First-principles data

* YScZn6 in P4/mmm, No. 123, Ga-for-Zn substitution (next to 8 Zn), 1/24 substitution: DFT (r2SCAN) ΔE_sub 0.1 eV
* InGaSe2 in P3m1, No. 156, two-dimensional crystal, 1 ML: r2SCAN+D3(BJ) computed smallest valence-to-conduction band gap at the same k-point 2.100 eV
* YFeCrSi2 in I-4m2, No. 119: DFT (PBEsol) minimum optical phonon frequency ω_min at the Γ point (imaginary modes negative) 167.5 cm-1
* SrCd2PbTe4 in P2/m: HSEsol computed band-gap energy 0.3 eV
* BaAg2F12 in P-4m2, No. 115: mBEEF (remark: doubtful) effective mass of electrons 1.74 m_0
* CdHg2S2Se in C2, No. 5, Br-for-Se substitution, 1/4 substitution: r2SCAN+D3(BJ) ΔE_sub 0.5 eV
* HfNiAuAl in P-3m1, No. 164, neutral vacant Au site, supercell of 32 atoms: hybrid DFT (HSE06) electronic density of states near the Fermi level (within about 0.4 eV) 0.348 states/eV per atom
* Ba2SrGaO in P4/mmm, No. 123: hybrid DFT (HSE06) electronic density of states near the Fermi level (within about 0.4 eV) 0.499 states/eV per atom, G_Hill 22.37 GPa, E_Hill 55.32 GPa, C11 57.64 GPa, C12 11.68 GPa, C13 28.74 GPa
* K7NbAs4 in Pmn21, No. 31, Ca-for-K substitution (3-fold site), 1/14 substitution: DFT (r2SCAN) net μ_spin per cell 1 μ_B, largest single-site spin moment (m_max) 0.198 μ_B
* WCrFeAl in F-43m, No. 216, Ge-for-Al substitution, 1/8 substitution: r2SCAN+rVV10 (remark: doubtful: the cells may be in different spin or electronic states, so their differences needn't come from the stated change) ΔE_sub 1.1 eV
* Ca2MgRh3, (10-10) film, about 10 Å thick (on the ordered crystal's own axes), with La for the outermost Ca: rev-vdW-DF2 electronic density of states near the Fermi level (within about 0.2 eV) 0.798 states/eV per atom
* BaAuSbSe3 in P21/m, No. 11: PET-MAD-S 1.6 (machine-learned potential) bulk elastic modulus 36 GPa
* La2Pt4Ga3Si in C222, No. 21, neutral vacant Pt site (site 3 of 3), 30-atom supercell, referenced to the pure elements: SCAN+rVV10 (remark: doubtful: it includes the strain energy of another functional's geometry) E_form 3.6 eV
* Y2SSe2 in R3m: r2SCAN+D3(BJ) V/N 27 Å³ per atom
* RbYTlInI6 in R3: DFT (r2SCAN) mass density 4.296 g/cm³, average nearest-neighbor distance 3.187 Å, a-axis lattice constant 8.638 Å, average distance from In to its 6 nearest neighbors 3.483 Å, average distance from Tl to its 6 nearest neighbors 3.532 Å
* Ge4Se3Te in P21/m, No. 11, two-dimensional crystal, 1 ML: DFT-LDA (remark: doubtful: it relaxed to a cell whose proportions differ from the given one's by over 8%) valence band maximum below the vacuum level 4.3 eV
* CrB-type vanadium monoboride (100) surface, 9.0 Å thick: hybrid DFT (HSE06) electronic density of states near the Fermi level (within about 0.2 eV) 0.389 states/eV per atom
* TiCoAgAl in P4mm, No. 99: DFT (PBEsol) minimum optical phonon frequency ω_min at the Γ point (imaginary modes negative) 105.4 cm-1
* Au2AgCuIn2 in P-4m2, neutral H interstitial, 24-atom cell: DFT (r2SCAN) electronic density of states near the Fermi level (within about 0.4 eV) 0.349 states/eV per atom
* Rb2LiVF6 in Fm-3m, No. 225: HSE03 largest single-site spin moment (m_max) 1.867 μ_B
* TaMoTe4, two-dimensional crystal: DFT (r2SCAN) work function 5.0 eV
* KNa4I5 in Immm, No. 71, neutral vacant I site (site 2 of 3), supercell of 30 atoms: SOGGA computed largest energy gap near the Fermi level 2.715 eV, computed occupied-unoccupied gap 0.031 eV
* HfTa2Te6 in C2/m, No. 12: rVV10 (remark: without LO-TO splitting) highest optical phonon frequency at Γ 194 cm-1
* CaLa2ZrO6 in R-3, No. 148: HISS+SOC (remark: doubtful) effective mass of electrons 0.66 m_0